{"compound": "Ga2Ag6Mg", "space_group": "#12", "method": "r²SCAN", "400–700 nm absorption cross section per volume of a sphere in water in the small-particle limit [μm²/μm³]": 18, "700–1350 nm absorption cross section per volume of a sphere in water in the small-particle limit [μm²/μm³]": 2.6}